compound & space group & case & theory & remark & γ_surf [J m⁻²] \\
\hline
VScSi4 (110) surface & F222, No. 22 & 4.2 Å film & MACE-MPA-0 (machine-learned potential) & - & 1.33 \\
Al2CO & P-6m2 & (11-20) surface, 8.6 Å film & rSCAN & doubtful: it includes the strain energy of another functional's geometry & 1.38 \\